Computed values

Compound  Theory  Number of 3d electrons per chromium atom in filled states  Centroid of the occupied Cr 3d PDOS (EF = 0) [eV]  Number of 3p electrons per aluminum atom in filled states  Centroid of the occupied Al 3p PDOS (EF = 0) [eV]  Number of 2p electrons per carbon atom in filled states  Centroid of the occupied C 2p PDOS (EF = 0) [eV]
chromium aluminum carbide MAX phase  r²SCAN  5.1  -2.60  2.2  -3.77  3.2  -4.96